Q: What does GGA-PBEsol give for LaLuO3 (space group P3m1) (remark: without LO-TO splitting)?
A: The maximum zone-center phonon frequency (no LO-TO splitting) is 516 cm⁻¹.

Task: estimate the HSE06+BSE result for CaAl2SnO6 (space group R3).
Answer: BSE refractive index at 589 nm 2.029

Task: estimate the PET-MAD-S 1.6 (machine-learned potential) result for TaVWRu (space group P4mm) (uniaxial strain ∥ [110]: -3%).
Answer: volume per atom 15.0 A^3/atom

Q: What does rVV10 give for TaPtS3Se (space group P3m1)?
A: The density of states N(E) averaged over approximately EF ± 0.2 eV is 0.767 states/eV per atom.

Task: estimate the r²SCAN result for Y2RuMg (space group P4/mmm).
Answer: density of states N(E) averaged over approximately EF ± 0.2 eV 0.591 states/eV per atom, mean Fermi velocity ⟨vF⟩ 3.785 10⁵ m/s, Drude plasma energy ħω_p averaged over directions 3.715 eV, ħω_p,ab 3.282 eV, ωp ∥ c 4.457 eV and ⟨ρλ⟩ (orientational average) 18.07 10⁻¹⁶ Ω m²

Q: What does SevenNet-0 (machine-learned potential) give for ScNaTe2 (space group R3m)?
A: The volume per atom is 32.7 A^3/atom.

Task: estimate the N12 result for Ra3Sr2CaSe3Te3 (space group Cm) (remark: doubtful: it includes the strain energy of another functional's geometry).
Answer: E_f -1.61 eV/atom

Task: estimate the r²SCAN result for Rb2AuCl (space group R-3m).
Answer: unit-cell parameter a 4.760 Å, unit-cell edge length c 23.88 Å, theoretical density 4.290 g/cc and average nearest-neighbor distance ⟨dNN⟩ 3.359 Å